Computed values

1. WN (P63mc): r²SCAN calculated density 16.21 g/cm3, energy relative to competing phases 216 meV atom⁻¹, energy of cohesion 6.64 eV/atom, total DOS at the Fermi energy 0.39 per eV per atom; vs measured: WN (phase not stated): density 15940 kg/m³
2. BiSc(BO3)2 (R-3): HSE06 calculated smallest valence-to-conduction band separation at the same k-point 5.31 eV
3. CsBa4Nb5WO20 (Pmmm): r²SCAN average volume per atom 17 A^3/atom
4. Rh4AgIn5 (P4/m): r2SCAN+rVV10 formation energy -0.4 eV/atom
5. Nd2Ni2Al (Immm): r²SCAN average volume per atom 20 A^3/atom
6. Ac2S3 (Pnma): r²SCAN calculated density 6.54 g/cm3, energy relative to competing phases -76 meV atom⁻¹, energy of cohesion 5.72 eV/atom; vs measured: Ac2S3 (cubic, I-43d): density 6.75 g/cm³ (298 K)
7. Y12Nb3MoO27N (P1): HSE06 calculated SOC-corrected band gap 2.18 eV, calculated density 5.38 g/cm3, energy relative to competing phases 73 meV atom⁻¹
8. CeTh3O8 (R-3m): r²SCAN calculated density 9.30 g/cm3, energy relative to competing phases 4 meV atom⁻¹, energy of cohesion 7.78 eV/atom
9. Ag2SnTe2Se (Cmc21): r2SCAN+rVV10 average volume per atom 31 A^3/atom
10. Mg5Bi2Te2 (P-3m1), (0001) surface: r2SCAN+rVV10 VBM depth below vacuum 5.0 eV
11. LaMg2Si2 (P4/mmm): r²SCAN rigidity modulus 54 GPa, Young's modulus E 128 GPa
12. Na2Y4SnSe2S6 (C2/m): HSE06 calculated smallest valence-to-conduction band separation at the same k-point 2.64 eV, calculated SOC-corrected band gap 2.21 eV
13. CuNi2Se6 (Pnnm): r²SCAN average volume per atom 19 A^3/atom
14. Zr7Ni8Sn4Sb4 (I-4m2): r2SCAN+rVV10 bulk modulus 127 GPa
15. ordered Hf0.5Zr0.5O2 (P-1): RPBE RPBE ΔE_ads(*H) 1.21 eV
16. ZnAlPS (Pna21): r²SCAN average volume per atom 20 A^3/atom